First-principles data

When the (110) surface of tetragonal CuY2Ca (space group P4/mmm) (7.4 Å thick film) is calculated with HSEsol+SOC (remark: doubtful: it includes the strain energy of another functional's geometry), the surface formation energy is 0.9 J/m2. When the (0001) surface of hexagonal GaSc3 (space group P6_3/mmc) (9.8 Å thick film) is calculated with DFT-r2SCAN, the surface formation energy is 1.3 J/m2. When the (001) surface of monoclinic AgPtO2 (space group P2/m) (8.4 Å thick film) is calculated with DFT-PBEsol, the surface formation energy is 0.5 J/m2. When the (110) surface of B27-TiB (4.1 Å thick film) is calculated with MACE-MPA-0 (machine-learned potential), the surface formation energy is 3.2 J/m2.